When Ag1 P2 Rb1 Si1 in Cccm, orthorhombic is calculated with r2SCAN, the density is 3.62 g/cm³, the ΔE vs. competing phases is 8 meV atom⁻¹ and the cohesive energy is 3.40 eV per atom.
We ran r2SCAN+rVV10 on BaOs2As2 in I4/mmm and found that its net magnetic moment μ is 0.00 μ_B/atom.
When Hf1 Mg1 Ni2 P2 in Pmn21, orthorhombic is calculated with r2SCAN, the density is 7.81 g/cm³, the ΔE vs. competing phases is 24 meV atom⁻¹, the cohesive energy is 4.94 eV per atom and the Fermi-level density of states is 0.06 per eV per atom.
We ran LDA on K5As2O4(N3)3 in P1 and found that its volume per atom is 16.2 Å³/atom.
We ran r2SCAN+U on Cu1 F6 Li1 Ni1 in R3, rhombohedral and found that its maximum local magnetic moment is 1.65 μ_B, its saturation magnetization is 0.00 T and its energy advantage of parallel spin alignment over the best alternative arrangement is -115 meV per magnetic atom.
We ran HSE06 on Gd2O2Te in P-3m1 and found that its calculated energy gap is 1.54 eV.
When fergusonite LuNbO4 in C2/c is calculated with HSE06, the volume per atom is 11.9 Å³/atom.
We ran r2SCAN+U on Cr1 Ga1 O6 Sb1 in P42nm, tetragonal and found that its E_f is -1.93 eV per atom.
When YFe7Al5 in Imm2 is calculated with PBE, the maximum local magnetic moment is 2.22 μ_B, the saturation magnetization is 0.80 T, the absolute DOS spin polarization at EF is 28 % and the energy advantage of parallel spin alignment over the best alternative arrangement is 39 meV per magnetic atom.
We ran HSE06 on Cl3 K1 Sr1 in Pnma, orthorhombic and found that its calculated smallest direct band-gap energy Eg,dir is 6.69 eV.
When F2 In1 Tl1 in C2/c, monoclinic is calculated with r2SCAN+rVV10, the density is 7.52 g/cm³ and the cohesive energy is 3.58 eV per atom.
We ran r2SCAN on Gd2AuGe in Amm2 and found that its net magnetic moment μ is 3.67 μ_B/atom.
We ran HSE06 on 6H-PbI2 in P3m1 and found that its calculated energy gap is 2.94 eV. In the lab, PbI2 (P-3m1) shows a band gap of 2.3 eV.
We ran r2SCAN on KFeS2 in P21/c and found that its density is 2.60 g/cm³, its ΔE vs. competing phases is 16 meV atom⁻¹ and its cohesive energy is 3.88 eV per atom. Experiment gives KFeS2 (C2/c) a density of 2.663 g/cm³ (pore-free reference density).
We ran r2SCAN on Ca1 Li1 Ni4 in R-3m, rhombohedral (NSP calculation) and found that its E_f is -0.05 eV per atom.
When PbGe7Te8 in R3m is calculated with r2SCAN+rVV10, the E_f is -0.08 eV per atom.